We ran r²SCAN on Sr2Pt3AgSb4 in P-4m2 and found that its spectral position of the reflectivity minimum is 510 nm and its minimum reflectance of the dip is 34 %.
We ran r²SCAN on Ag₂LaPt₂ in I4/mmm and found that its spectral position of the reflectivity minimum is 420 nm and its minimum reflectance of the dip is 42 %.
When Ca₃S₈Y₄ in C2/m is calculated with r²SCAN, the spectral position of the reflectivity minimum is 670 nm and the minimum reflectance of the dip is 3 %.
When Ge₂LaLiZn₂ in P3̄m1 is calculated with r²SCAN, the spectral position of the reflectivity minimum is 560 nm and the minimum reflectance of the dip is 49 %.
When GaO₅SrTe in C2/c is calculated with r²SCAN, the spectral position of the reflectivity minimum is 670 nm and the minimum reflectance of the dip is 7 %.
We ran r²SCAN on CoErGa₅ in P4/mmm and found that its spectral position of the reflectivity minimum is 620 nm and its minimum reflectance of the dip is 51 %.
We ran r²SCAN on Ti3PtN in Imma and found that its spectral position of the reflectivity minimum is 440 nm and its minimum reflectance of the dip is 44 %.
We ran r²SCAN on Ir₄RhSc₅ in P4/mmm and found that its spectral position of the reflectivity minimum is 410 nm and its minimum reflectance of the dip is 27 %.
When AsHfPd in I4/mmm is calculated with r²SCAN, the spectral position of the reflectivity minimum is 660 nm and the minimum reflectance of the dip is 46 %.
We ran r²SCAN on YPt3Ga2 in P63/mmc and found that its spectral position of the reflectivity minimum is 470 nm and its minimum reflectance of the dip is 38 %.
When La3RhPd2In3 in P-62m is calculated with r²SCAN, the spectral position of the reflectivity minimum is 420 nm and the minimum reflectance of the dip is 43 %.
When HfTiMoCu in F-43m is calculated with r²SCAN, the spectral position of the reflectivity minimum is 480 nm and the minimum reflectance of the dip is 47 %.
When Cu₃Ga₄InSr₂ in P4̄m2 is calculated with r²SCAN, the spectral position of the reflectivity minimum is 410 nm and the minimum reflectance of the dip is 43 %.
When Tm3Rh3Ga8 in Immm is calculated with r²SCAN, the spectral position of the reflectivity minimum is 480 nm and the minimum reflectance of the dip is 48 %.
We ran r²SCAN on AlCu₆Ga in Pmm2 and found that its spectral position of the reflectivity minimum is 450 nm and its minimum reflectance of the dip is 33 %.
When InLaSc in P4/nmm is calculated with r²SCAN, the spectral position of the reflectivity minimum is 520 nm and the minimum reflectance of the dip is 46 %.